Simulation summary

Within GGA-PBEsol, CaTiAsBr [Pmm2] is found to have a magnetic moment of 0.4 μB per atom.